Computed values

[rev-vdW-DF2] Al(N(CH₃)₂)(Cp)* decomposition to Al(Cp)* and N(CH₃)₂* on NiAl(110) (Al/Ni-terminated) (remark: this method missed its lab check): activation barrier from the adsorbed reactant = 0.70 eV
[r2SCAN+rVV10//rev-vdW-DF2] Si(CH₃)₃(OH)* dissociation into Si(CH₃)₃* and OH* on Ru(0001) (remark: the same calculation in rev-vdW-DF2 missed its lab check): activation barrier from the adsorbed reactant = 1.14 eV, energy of the transition state relative to the gas-phase reactant = 0.04 eV
[rev-vdW-DF2] reaction SiN(C(CH3)(NCH3))(CH3)* → Me-amd* + Si* on Ru/Si-terminated CsCl-type RuSi(110), Me-amd: N,N'-dimethylacetamidinate (remark: this method missed its lab check; the barrier may be far too high, as the path may not begin at the reactant's lowest pose): activation barrier from the adsorbed reactant = 0.35 eV
[rev-vdW-DF2] reaction Mo(PhEt)* → Mo* + PhEt* on Mo(321), PhEt: ethylbenzene (remark: this method missed its lab check; the barrier may be too low, as DFT didn't follow the whole path): activation barrier from the adsorbed reactant = 0.87 eV